First-principles data

## gaseous Fe(CO)4(CNMe), name: tetracarbonyl(methyl isocyanide)iron
ωB97M-V//ωB97X-D3(BJ) results
remark: not checked against measurements; far from the other functionals; the double hybrid and the other functionals disagree
AIE: 6.50 eV

## gaseous PtO3, name: platinum trioxide
PBE0-D3(BJ)//ωB97X-D3(BJ) results
remark: the double hybrid and the other functionals disagree
AIE: 10.93 eV

## gaseous PHCl2, name: dichlorophosphine
r2SCAN-D4//ωB97X-D3(BJ) results
remark: not checked against measurements
AIE: 9.39 eV
EA_ad: 1.50 eV
VDE (anion): 3.68 eV

## gaseous Cu(acac)(OH2), name: (acetylacetonato)(aqua)copper
r2SCAN-D4//ωB97X-D3(BJ) results
remark: not checked against measurements; the double hybrid and the other functionals disagree; a structure keeps a stray imaginary mode
AIE: 6.36 eV

## gaseous CoCp(CO)2, name: dicarbonyl(cyclopentadienyl)cobalt
ωB97M-V//ωB97X-D3(BJ) results
remark: unsure, as CCSD(T) disagrees; the double hybrid and the other functionals disagree; may be wrong, to judge by measurements
AIE: 6.85 eV

## gaseous AlH2(NEtMe), name: (ethylmethylamido)dihydridoaluminium
B2GP-PLYP-D3(BJ)//ωB97X-D3(BJ) results
remark: not checked against measurements
AIE: 8.01 eV

## gaseous C3F3, name: trifluoropropargyl radical
CCSD(T)//ωB97X-D3(BJ) results
AIE: 8.13 eV
EA_ad: 2.13 eV

## gaseous WCp, name: (cyclopentadienyl)tungsten
CCSD(T)//ωB97X-D3(BJ) results
remark: not checked against measurements; a ground state's spin is unsure; a structure keeps a stray imaginary mode; the ion may have a lower form
AIE: 6.32 eV

## gaseous InH(NH2), name: amidohydridoindium
CCSD(T)//ωB97X-D3(BJ) results
remark: not checked against measurements; a structure keeps a stray imaginary mode
AIE: 6.65 eV
EA_ad: 1.57 eV
VDE (anion): 1.84 eV

## gaseous RuBr2, name: ruthenium dibromide
CCSD(T)//ωB97X-D3(BJ) results
remark: not checked against measurements; a ground state's spin is unsure
AIE: 9.34 eV

## gaseous IrBr3, name: iridium tribromide
r2SCAN-D4//ωB97X-D3(BJ) results
remark: not checked against measurements; a ground state's spin is unsure
AIE: 8.81 eV
EA_ad: 3.08 eV
VDE (anion): 3.21 eV

## gaseous AsOCl2, name: dichlorooxoarsenic
ωB97M-V//ωB97X-D3(BJ) results
remark: not checked against measurements
AIE: 9.62 eV
EA_v: 3.63 eV
EA_ad: 4.25 eV
VDE (anion): 4.62 eV

## gaseous RuF4, name: ruthenium tetrafluoride
CCSD(T)//ωB97X-D3(BJ) results
remark: not checked against measurements; a ground state's spin is unsure
AIE: 11.76 eV

## gaseous BMe(NMe2)2, name: bis(dimethylamino)(methyl)borane
r2SCAN-D4//ωB97X-D3(BJ) results
remark: not checked against measurements
AIE: 7.23 eV

## gaseous c-C4H2F6, name: 1,1,2,2,3,3-hexafluorocyclobutane
ωB97M-V//ωB97X-D3(BJ) results
remark: not checked against measurements
adiabatic ionization energy (rearranged cation): 10.72 eV

## gaseous MoBr5, name: molybdenum pentabromide
CCSD(T)//ωB97X-D3(BJ) results
remark: not checked against measurements; a ground state's spin is unsure
AIE: 8.75 eV